Computed values

crystal	space group	system	functional	remark	ionization potential (IP) [eV]	observed
O2SnZn	Pm, no. 6	(010) surface, 8.5 Å thick	HSE03	-	4.78	-
Y2Te3	Fddd	(001) surface, 19.3 Å film	GGA-PBEsol	-	4.83	-
Al2In3PSb4	Cm, no. 8	(010) surface, 4.4 Å thick	LDA	-	5.12	-
ordered Hg0.25Zn0.75Te	Cm, no. 8	(010) surface, 10.9 Å thick	r2SCAN+D3(BJ)	-	5.30	-
InKTe2	I4/mcm, no. 140	(100) surface, 8.6 Å thick	MGGAC	-	6.07	-
PbSn2Te3	Immm, no. 71	(100) surface, 4.5 Å thick	GGA-PBEsol	-	4.43	-
Cu2S3Zr	C2/m, no. 12	(001) surface, 12.8 Å thick	GGA-PBEsol	-	4.65	-
AgCdInS3	Cm, no. 8	(010) surface, 6.1 Å thick	EV93	-	5.27	-
cadmium sulfide (CdS)	R3m, no. 160	(11-20) surface, 6.2 Å thick	HSE	-	6.58	CdS (phase not stated): ionisation energy = 7.26 eV (photothreshold)
BrHHfSe	-	freestanding sheet	r²SCAN	doubtful	6.40	-
Hg3S2Se	P3m1, no. 156	(11-20) surface, 4.2 Å thick	r²SCAN	-	5.67	-
CLiNS	Pnma, no. 62	(010) surface, 3.6 Å thick	r²SCAN	-	6.78	-